1. cubic Ag1 Ru3 (Pm-3m, #221): PBE+D3(BJ) total magnetic moment per atom 0.4 Bohr magnetons per atom
2. tetragonal Ba1 Cr1 O2 (P4/mmm, #123), -2% biaxial strain parallel to (001): PBEsol total magnetic moment per atom 0.0 Bohr magnetons per atom
3. monoclinic Co1 Fe1 (Cm, #8), +2.4% strain along [100], no Poisson relaxation: PBEsol total magnetic moment per atom 2.2 Bohr magnetons per atom [expt.: unstrained Co1 Fe1 (CsCl type (B2), Pm-3m): saturation moment per atom 2.35 μB (atomically ordered)]
4. tetragonal ordered MnSe0.25Te0.75 (P4mm, #99), with the lattice vectors of Fe4SeTe3: vdW-DF-cx total magnetic moment per atom 0.7 Bohr magnetons per atom
5. orthorhombic Mo1 Nb1 O5 (Amm2, #38), -0.5% axial strain in the [001] direction: PBE total magnetic moment per atom 0.1 Bohr magnetons per atom
6. monoclinic F2 N2 Sn1 V1 (Pm, #6): r²SCAN total magnetic moment per atom 0.2 Bohr magnetons per atom
7. orthorhombic Co1 Fe2 Ni1 (Pmmm, #47), +0.5% axial strain in the [010] direction: LAK total magnetic moment per atom 2.0 Bohr magnetons per atom
8. stannite-type CFTSe, +1.5% biaxial strain parallel to (001): PBEsol total magnetic moment per atom 0.0 Bohr magnetons per atom
9. orthorhombic Hf2 Nb1 O8 Ti1 (Pmmm, #47): PBEsol total magnetic moment per atom 0.0 Bohr magnetons per atom
10. MnFeCo3Ni3 (P4mm): rSCAN total magnetic moment per atom 1.7 Bohr magnetons per atom
11. La2MnVO6 (P4/mmm): vdW-DF-cx total magnetic moment per atom 0.5 Bohr magnetons per atom
12. hexagonal Ga1 Te4 V1 (P-6m2, #187), with the lattice vectors of AlVTe4: r²SCAN total magnetic moment per atom 0.2 Bohr magnetons per atom
13. tetragonal Fe2 Pd1 Pt1 (P4/mmm, #123), -2% biaxial strain parallel to (100): r²SCAN total magnetic moment per atom 1.7 Bohr magnetons per atom
14. orthorhombic Co1 Eu1 Zn4 (Pmma, #51): PBE+U total magnetic moment per atom 1.2 Bohr magnetons per atom
15. Co3GaN (Pm-3m): PBEsol total magnetic moment per atom 0.5 Bohr magnetons per atom
16. tetragonal Fe2 Mn2 Ni5 Pt1 (P4mm, #99), -0.5% axial strain in the [001] direction: r2SCAN+rVV10 total magnetic moment per atom 1.8 Bohr magnetons per atom
17. tetragonal Co2 Ni1 Ti1 (P4/mmm, #123), -1.6% biaxial strain parallel to (100): PBEsol total magnetic moment per atom 0.4 Bohr magnetons per atom
18. MnFePd3Ni3 (P-4m2), -0.5% biaxial strain in the (001) plane: PBEsol total magnetic moment per atom 1.2 Bohr magnetons per atom
19. tetragonal Co6 Pd1 Pt1 (P4/mmm, #123), with the lattice vectors of Co6PtNi: LDA total magnetic moment per atom 1.3 Bohr magnetons per atom
20. ScCo4Si (P-6m2), +1.2% biaxial strain in the (0001) plane: PBEsol total magnetic moment per atom 0.7 Bohr magnetons per atom
21. monoclinic Au2 Fe1 O4 Sc1 (C2/m, #12), -0.5% biaxial strain parallel to (001): PBE total magnetic moment per atom 0.0 Bohr magnetons per atom
22. tetragonal Ba2 Hg1 Mn1 S4 (P4/mmm, #123): PBE total magnetic moment per atom 0.5 Bohr magnetons per atom
23. orthorhombic As2 Co1 Cr1 (Pmc21, #26): SCAN total magnetic moment per atom 0.5 Bohr magnetons per atom
24. tetragonal Co1 Fe2 Pt1 (P4/mmm, #123), with the lattice vectors of RuFe2Pt: PBEsol total magnetic moment per atom 0.0 Bohr magnetons per atom